r2SCAN+rVV10 gives the (11-23) HfGe4S6 surface (space group R3c, no. 161) (remark: perhaps lowered by a distortion) a surface energy of 0.22 J/m2.